Formula; System; Functional; Remark; Energy of the singlet relative to the triplet [kJ/mol]
gaseous Mo(CH3N(CH3)NH)I3; -; PW6B95-D3(BJ)//ωB97X-D3(BJ); the singlet is spin-contaminated, so the true gap may be twice this; 28.8
gaseous Mo(CH3CH(CH3)O)Br3; -; ωB97M-V//ωB97X-D3(BJ); the singlet is spin-contaminated, so the true gap may be twice this; 33.6
gaseous Re(CH3N(CH3)NH)Cl4; -; PW6B95-D3(BJ)//ωB97X-D3(BJ); "the singlet is spin-contaminated, so the true gap may be twice this; strong spin-orbit coupling is left out"; 43.0
gaseous Rh(acac)Cl2; acac: acetylacetonate; PW6B95-D3(BJ)//ωB97X-D3(BJ); -; 7.9
gaseous Ni((CH3)3CNH)(acac); acac: acetylacetonate; PW6B95-D3(BJ)//ωB97X-D3(BJ); the singlet is spin-contaminated, so the true gap may be twice this; 26.2
gaseous IrOCl(CO)2; -; PBE0-D3(BJ)//ωB97X-D3(BJ); "a ground state's spin is unsure; strong spin-orbit coupling is left out"; 4.7
gaseous Rh(SiClF2)Cl2; -; PW6B95-D3(BJ)//ωB97X-D3(BJ); -; 4.7